{"compound": "AsK₂LiO₄", "space_group": "P2₁/c", "system": "temperature: 300", "method": "Boltzmann equation in r2SCAN", "mean fractional phonon linewidth at T = 300 K from r²SCAN Boltzmann transport calculations [%]": 12.70}